DFT results

Calculations on CaRh (space group Cmcm) with r²SCAN yield a calculated bandgap of 0.00 eV.
With r²SCAN, we obtain for Mg3Pt4Zn (space group I4/mmm) a total DOS at the Fermi energy calculated with SOC of 0.21 per eV per atom and a cohesive energy per atom with spin-orbit coupling (SOC) of 4.21 eV per atom.
With r2SCAN shifted to the HSE06 gap, we obtain for Cu2AlBS4 (space group I-4) a long-wavelength limit of the optical refractive index n_∞ of 2.51, an electronic part of the relative permittivity (ε_el) of 6.30, a refractive index at a wavelength of 589 nm of 2.63, a Δn (long-wavelength limit) of 0.023, an optical anisotropy Δn (589 nm) of 0.027 and an Abbe value of 16.
With r2SCAN shifted to the HSE06 gap, we obtain for Gd3CuSiS7 (space group P6_3) a direct absorption edge (α = 1 μm⁻¹) of 2.99 eV, a calculated absorption onset energy minus bandgap of 0.39 eV, a direct absorption edge (α = 10 μm⁻¹) of 3.17 eV, a direct-transition absorption coefficient α(589 nm) of 0.00 per μm and an ideal solar cell efficiency η (thickness L = 0.5 μm, direct absorption) of 4.6 %.